Formula  Symmetry  System  Theory  Strain energy per atom [meV/atom]  Half-trace of the in-plane stress tensor (compression negative) [GPa]
La2SSe2  P-6m2, hexagonal  -1.5% (10-10) biaxial strain, out-of-plane dimension fixed  PBE+D4  5.537  -1.786
TiZrZn2O6  C2/m, monoclinic  -1% (001) biaxial strain  rigid-ion Morse (force field)  2.034  -2.623